Simulation summary

| Crystal | Symmetry | Theory | Remark | Energy of formation [eV/atom] |
|---|---|---|---|---|
| TaOsSb | F4̄3m | LDA | doubtful: it includes the strain energy of another functional's geometry | -0.23 |
| Au4ZnGe | Fddd | HSE06 | doubtful: it includes the strain energy of another functional's geometry | 0.02 |
| LaNiSi₂ | R3̄m | TM | doubtful: it includes the strain energy of another functional's geometry | -0.86 |
| Pd5Ni4 | Immm | PET-OMat-S (machine-learned potential) | - | 0.02 |
| VRh₂ | Pnma | HSE06 | doubtful: it includes the strain energy of another functional's geometry | -0.53 |
| Be₂GeSiAs₄ | I4̄ | MACE-MPA-0+D3(BJ) (machine-learned potential) | - | -0.17 |
| YZn₂Al₂ | I4/mmm | PET-MAD-S 1.6 (machine-learned potential) | - | -0.48 |
| NbCr₂SeS₅ | Cm | r²SCAN+rVV10 | - | -0.97 |
| Lu₄Te₃S₂O₂ | C2 | LDA | doubtful: it includes the strain energy of another functional's geometry | -2.05 |
| NdAlGe₂ | P3̄m1 | r²SCAN | - | -0.60 |
| Hf₂Ni₂Au | P4/mbm | r²SCAN | - | -0.61 |
| Sn5HgSe6 | C2/m | vdW-DF-C09 | doubtful: it includes the strain energy of another functional's geometry | -0.47 |
| TiVAl2 | I4/mmm | PET-OMat-S (machine-learned potential) | - | -0.32 |
| La2Ni3PdAu3 | Cm | WC | doubtful: it includes the strain energy of another functional's geometry | -0.49 |
| BaPb₂Zr₃O₉ | C2 | SevenNet-l3i5 (machine-learned potential) | - | -2.69 |
| Ir₄Sb₃AsS₄ | R3 | LDA | doubtful: it includes the strain energy of another functional's geometry | -0.62 |
| FeNi5 | Pmmm | PET-OMat-S (machine-learned potential) | - | -0.04 |
| Ti8V3CrIr4 | Pm-3m | PBEsol | - | -0.55 |
| Bi₆SeS₅Te₃ | Cm | PET-OMat-S+D3(BJ) (machine-learned potential) | - | -0.33 |
| K₃Ba₆BiSb₂O₃ | C2/m | HSE06 | - | -1.58 |
| BaCuSi | P2₁3 | HSE06 | doubtful: it includes the strain energy of another functional's geometry | -0.29 |
| MgPb₂S₃ | Immm | r²SCAN | - | -0.96 |
| Ag₂SiAs₂ | I4̄2d | HSE06 | - | -0.05 |
| Sc₃Pt₂Ag₃ | P6̄2m | SG4 | doubtful: it includes the strain energy of another functional's geometry | -0.67 |